Calculated properties

[HSE12+SOC] CaAu2Si2 (I4/mmm), (100) surface, 12.9 Å film: work function = 4.4 eV
[r2SCAN] Cs2Po5 (C2/m), (001) surface, 5.3 Å film: mean distance to the nearest neighbour = 3.259 Å, distance between the film's outermost nuclei = 3.625 Å, shortest distance between two atoms = 2.956 Å
[r2SCAN] Nb4W2Mo3 (P-3m1), Sc substituting for Nb (14-fold site), 1 in 16: lattice constant a = 4.553 Å, lattice constant c = 8.365 Å, mean distance from the doped site to its 14 nearest neighbours = 2.998 Å, change in volume per atom = 0.295 %
[rVV10] Ag2MnI4 (P-42m), Ga on the Mn site (Ga_Mn), 1 of 4 replaced: net spin moment of the cell = 14 μB, largest spin moment on one atom = 4.335 μB
[HSEsol] GdCo2B2, (101)-cut slab, thickness ~10 Å, Pt replacing the outermost Co atoms: density of states within about 0.2 eV of the Fermi level = 0.330 states/eV per atom, spin polarisation near the Fermi level = 45.68 %, largest spin moment on one atom = 7.136 μB
[TM] wolframite-type MgMoO4 (P2/c) (remark: doubtful: it includes the strain energy of another functional's geometry): formation energy = -2.3 eV/atom; vs experiment: MgMoO4 (C2/m): formation enthalpy = -2.384 eV/atom (298 K)
[r2SCAN] SrRhGe2Si (I4mm): density of states within about 0.4 eV of the Fermi level = 0.356 states/eV per atom
[r2SCAN] beta-niobium subcarbide, W on the Nb site (W_Nb), 1 of 18 replaced: density of states within about 0.4 eV of the Fermi level = 0.403 states/eV per atom
[HSE06] Ba2As(110) slab (Fm-3m), d_slab = 16.4 Å (remark: doubtful: it includes the strain energy of another functional's geometry): surface energy = 0.5 J/m2
[HSE12] Bi2Ge2O7(110) slab (C2/m), d_slab = 5.7 Å: electron affinity = 3.2 eV
[EAM (force field)] ZrTiFe2(110) slab (P4/mmm), d_slab = 10.7 Å: surface energy = 2.1 J/m2
[r2SCAN] PdWP2(10-10) slab (P6_3/mmc), d_slab = 11.8 Å: work function = 4.9 eV